r2SCAN+U gives BiFeF$_6$ in R-3 an average atomic basin volume of bismuth from Bader analysis of 17.6 Å3, an average atomic basin volume of iron from Bader analysis of 7.2 Å3 and an average atomic basin volume of fluorine from Bader analysis of 16.0 Å3. r2SCAN+rVV10 gives CsK$_2$CeBr$_8$ in P2/m a heat of formation of -1.77 eV per atom. r2SCAN predicts that MgAu$_8$Al$_2$ in C2/m has a mean imaginary part of the interband dielectric function from 800 to 2500 nm of 55. r2SCAN gives SrHfTiIr$_2$ in I-4m2 a plasma energy of 2.71 eV, an rms Fermi velocity ⟨v_F²⟩^(1/2) of 2.82 ×10⁵ m/s, a product of electrical resistivity ρ and carrier mean free path λ of 22.5 ×10⁻¹⁶ Ω m², a lowest Drude plasma frequency of 2.53 eV, a largest principal plasma frequency of 3.05 eV and a ρλ along the most favorable axis of 17.5 ×10⁻¹⁶ Ω m². r2SCAN predicts that Y$_3$Rh$_3$Ga in Cmcm has a V/N of 20.4 Å³/atom. r2SCAN+rVV10 gives C$_4$H$_5$O$_4$NS in P-1 a m$_e$* at 7° from the (010) plane normal of 1.6 m_0, an electron effective mass at 11° from the c axis of 5.8 m_0 and a m$_e$* (8° from [100]) of 24 m_0. r2SCAN predicts that K$_3$ReO$_2$(CN)$_4$ in P-1 has a bulk elastic modulus of 21 GPa. r2SCAN gives CaMgAuIn in Cmc2$_1$ an interband contribution to ε$_2$ at 3 eV of 12 and an interband contribution to ε$_2$ at 5 eV of 3.5.